Computed values

Y5RhPd4 (space group P4/mmm), (110) surface, 9.8 Å film | GGA-PBEsol | E_surf 1.2 J/m²
Cu2HgGeS2Te2 (space group Fmm2, No. 42), Zn_Cu defect, 1 of 8 replaced | PET-MAD-S 1.6 (machine-learned potential) | substitution energy E_sub -0.5 eV
K3WO3F3 (space group R3), N substituting for O, 1 in 9 | r²SCAN | total spin moment per cell 1 μ_B | maximum site-projected spin moment 0.612 μ_B
BSiGeP (space group P-4) | HSE | calculated Eg 0.9 eV
copper mercury aluminum sulfide CuHg2AlS4 (space group I-4, No. 82), Au_Hg defect (site 2 of 2), 1 of 10 replaced | PBEsol+D3(BJ) (remark: doubtful) | total spin moment per cell 0.003 μ_B | maximum site-projected spin moment 0.001 μ_B
yttrium nickel silicide YNiSi (space group I4_1md, No. 109), Cu_Ni defect, 1 of 10 replaced | TM (remark: doubtful: it includes the strain energy of another functional's geometry) | substitution energy E_sub 0.4 eV
magnesium tin zinc oxide Mg2SnZnO4 (space group Pmm2, No. 25), Al_Zn defect, 1 of 4 replaced | rVV10 | substitution energy E_sub -2.1 eV
cesium rubidium bismuth oxide CsRbBi2O5 (space group P1, No. 1) | PBEsol+D3(BJ) (remark: doubtful: it includes the strain energy of another functional's geometry) | heat of formation -1.3 eV/atom